LaBiFe2O6 in R32 / PBEsol (remark: doubtful: the cell and its end members may not have kept one structure) / ΔE_mix vs. R-3c LaFeO3 and R-3c BiFeO3 -2.079 meV atom⁻¹